{"formula": "Ra2LuMoO6(110) surface", "sg": "Fm-3m", "case": "8.9 Å thin film", "xc": "HISS", "remark": "doubtful: it includes the strain energy of another functional's geometry", "surface energy [J/m2]": 1.06}
{"formula": "Sc3Pt4In(10-10) surface", "sg": "R-3m", "case": "6.6 Å thin film", "xc": "vdW-DF3-opt2", "remark": "doubtful: it includes the strain energy of another functional's geometry", "surface energy [J/m2]": 1.57}